DFT results

Q: What does r²SCAN give for CeRu2B2 (Fddd, #70)?
A: The D(EF) is 0.83 per eV per atom.

Task: estimate the r²SCAN result for LaP2 (Cc).
Answer: bulk modulus 71 GPa

Q: What does r²SCAN give for BaPdAuGaSn (P4/nmm, #129)?
A: The optical dielectric constant (real part, 633 nm) is -9.9 and the imaginary part of the relative permittivity at 633 nm is 14.

Q: What does r²SCAN give for Hf2AlC (R-3m, #166)?
A: The 11 component of the elastic stiffness tensor in Voigt notation is 308 GPa, the 12 component of the elastic stiffness tensor in Voigt notation is 60.0 GPa, the 13 component of the elastic stiffness tensor in Voigt notation is 66.8 GPa, the 33 component of the elastic stiffness tensor in Voigt notation is 260 GPa, the 44 component of the elastic stiffness tensor in Voigt notation is 90.9 GPa and the 14 component of the elastic stiffness tensor in Voigt notation is 36.4 GPa.

Q: What does r²SCAN give for Ta2Co5ZnB2 (P4/mbm, #127)?
A: The magnitude of CQ(Zn) is 5.72 MHz, the highest Zn NQR frequency is 1.72 MHz, the Vzz(B) is -0.10 ×10²¹ V/m², the B quadrupolar asymmetry parameter ηQ is 0.32, the magnitude of CQ(B) is 0.101 MHz and the highest B NQR frequency is 0.051 MHz.

Q: What does r²SCAN give for Ti4V (P-1, #2)?
A: The modulus of elasticity in shear is 32.7 GPa, the E-modulus is 89.3 GPa, the Poisson's ratio σ is 0.37, the ρ_calc is 4.80 g cm⁻³, the bulk modulus is 111 GPa and the universal anisotropy index A^U is 1.9.

Q: What does r²SCAN give for Sn2O(PO4)2 (Pnma, #62)?
A: The formation energy is -2.08 eV/atom.

Q: What does r²SCAN+U give for K3Zn2FeF9 (C2/m)?
A: The CB effective mass me* at 15° from the a* direction is 0.49 mₑ, the electron effective mass along b is 0.50 mₑ and the electron m* at 15° relative to the c axis is 0.51 mₑ.

Q: What does r²SCAN give for MgGeP (P-3m1)?
A: The volume is 22.5 Å^3/atom.

Q: What does r²SCAN give for Y2RuIr3Ge4 (P-4m2, #115)?
A: The interband part of Im ε(ω) at a photon energy of 3 eV is 11 and the interband part of Im ε(ω) at a photon energy of 5 eV is 8.5.

Task: estimate the r²SCAN+rVV10 result for Ag4Cl5 (P-1, #2).
Answer: bulk resistivity times mean free path along the axis where the product is largest 129 ×10⁻¹⁶ Ω m²

Q: What does r²SCAN+rVV10 give for NiIrBi6 (C2/m)?
A: The average Bader volume per Ni atom is 15.0 Å3, the average Bader volume per Ir atom is 23.7 Å3 and the average Bader volume per Bi atom is 30.4 Å3.

Task: estimate the r²SCAN result for Ti2Co2Ir2ZnIn (P-4m2, #115).
Answer: volume 14.2 Å^3/atom

Task: estimate the r²SCAN+rVV10 result for RbTlS3 (P2_1, #4).
Answer: energy spacing of the two uppermost valence bands 0.00 eV

Task: estimate the r²SCAN result for Hf3SnC2 MAX phase.
Answer: total DOS at the Fermi energy calculated with SOC 0.25 per eV per atom

Task: estimate the r²SCAN+U result for K2NiPuO6 (I4/mmm, #139).
Answer: Pu 5f orbital occupancy per atom 4.8, normalized first moment of the occupied Pu 5f projected density of states about the VBM -2.39 eV, O 2p orbital occupancy per atom 4.7 and normalized first moment of the occupied O 2p projected density of states about the VBM -2.50 eV

Task: estimate the r²SCAN result for CuHgSeCl (Pbam).
Answer: density-of-states mass of conduction electrons 0.35 mₑ, conduction band effective density of states Nc at 300 K 5.2e+18 cm^-3, energy difference between the first and second conduction bands 0.23 eV, mh* 0.81 mₑ, density of states effective mass of holes 1.6 mₑ and effective density of states for holes at T = 300 K 5.2e+19 cm^-3

Q: What does r²SCAN give for V3Mn4Fe (P4/mmm, #123)?
A: The minimum vanadium–manganese bond distance d_min is 2.53 Å and the minimum manganese–iron bond distance d_min is 2.58 Å.

Q: What does r²SCAN give for ZrPd2Al5 (I4/mmm)?
A: The interband part of Im ε(ω) at a photon energy of 3 eV is 16 and the interband part of Im ε(ω) at a photon energy of 5 eV is 10.

Q: What does r²SCAN give for Sc5ZrCo4 (P4/mmm, #123)?
A: The avg. Bader charge (Sc) is 1.36 e, the avg. Bader charge (Zr) is -0.63 e and the avg. Bader charge (Co) is -1.55 e.

Q: What does r²SCAN give for CuAu6Sb (P4/mmm)?
A: The Vzz(Cu) is 0.10 ×10²¹ V/m², the Cu quadrupolar asymmetry parameter ηQ is 0.00, the magnitude of CQ(Cu) is 0.521 MHz, the highest Cu NQR frequency is 0.260 MHz, the Vzz(Sb) is 13.7 ×10²¹ V/m² and the Sb quadrupolar asymmetry parameter ηQ is 0.00.

Q: What does r²SCAN give for CaBeSbH (P3m1, #156)?
A: The density-of-states mass of conduction electrons is 1.4 mₑ, the conduction band effective density of states Nc at 300 K is 4e+19 cm^-3, the energy difference between the first and second conduction bands is 0.94 eV, the mh* is 0.40 mₑ, the density of states effective mass of holes is 0.71 mₑ and the effective density of states for holes at T = 300 K is 1.5e+19 cm^-3.

Task: estimate the r²SCAN result for Sm3NS3 (Pnma, #62) (remark: 4f levels left out).
Answer: slope of Eg versus pressure -75.9 meV/GPa, theoretical derivative of the band gap with respect to ln V 4.86 eV, theoretical direct band gap deformation potential ∂Eg,dir/∂ln V 4.86 eV and bulk modulus 64.0 GPa

Q: What does r²SCAN give for LiEuLuS3 (C2/m)?
A: The PDOS(EF) of europium 5d orbitals per eV per atom of Eu is 0.019, the PDOS(EF) of europium 4f orbitals per eV per atom of Eu is 1.29, the PDOS(EF) of lutetium 5d orbitals per eV per atom of Lu is 0.018, the PDOS(EF) of lutetium 4f orbitals per eV per atom of Lu is 0.00 and the PDOS(EF) of sulfur 3p orbitals per eV per atom of S is 0.009.